Simulation summary

At the harmonic phonons in HSE06 (as a correction to r2SCAN's) level, cubic Li2 O1 (Fm-3m) (element: O) shows a 1D u_rms (O, 0 K, HSE06) of 0.055 angstrom and a 1D u_rms (O, 298 K, HSE06) of 0.073 angstrom.